Calculated properties

gas-phase dissociation Zn(OH)(dmap)⁻ → Zn(OH)⁻ + dmap, dmap: 1-dimethylamino-2-propoxo / ωB97M-V//ωB97X-D3(BJ) (remark: not checked against measurements; the ion is at best metastable; a dipole-bound anion wouldn't show in this basis) / ΔE of dissociation at 0 K 2.49 eV
the gas-phase dissociation AuBr2⁻ → AuBr + Br⁻ / ωB97M-V//ωB97X-D3(BJ) (remark: not checked against measurements; includes a large, rough spin-orbit shift) / ΔE of dissociation at 0 K 3.13 eV